Formula & Symmetry & Case & Method & Remark & Surface energy σ [J m⁻²] \\
\hline
Al4Pt2Ti (10-11) & No. 166 & 10.9 Å thick film & r2SCAN & - & 1.9 \\
Pt2AuZn3 & P4/mmm & (110) surface, 8.0 Å film & r2SCAN+SOC & doubtful: it includes the strain energy of another functional's geometry & 1.5 \\
Sn2NiFeV2 (110) & No. 122 & 8.1 Å thick film & MACE-MPA-0 (machine-learned potential) & - & 1.4 \\
Au2CsP (010) & No. 63 & 21.6 Å thick film & PBEsol & - & 0.2 \\
RhAuIn4 & P4/mmm & (101) surface, 11.1 Å film & r2SCAN+SOC & doubtful: it includes the strain energy of another functional's geometry & 0.8 \\
Heusler NbNi2Ga & Fm-3m & (110) surface, 8.4 Å film & vdW-DF-cx & doubtful: it includes the strain energy of another functional's geometry & 2.3 \\
SrCuGaN & P4/nmm & (100) surface, 15.0 Å film & PET-OMat-S (machine-learned potential) & - & 0.8 \\
PtLaGe3 (100) & No. 10 & 4.2 Å thick film & PET-MAD-S 1.6 (machine-learned potential) & - & 1.0 \\
AlAgLa4 (110) & No. 123 & 10.9 Å thick film & MACE-MPA-0 (machine-learned potential) & - & 0.7 \\
CaAs2 & P21/m & (010) surface, 5.7 Å film & r2SCAN & - & 0.8 \\
Zn5S4Te & I-4 & (100) surface, 8.7 Å film & r2SCAN & - & 0.9 \\
GdPtSi & I41md & (110) surface, 7.2 Å film & SevenNet-0 (machine-learned potential) & - & 1.1 \\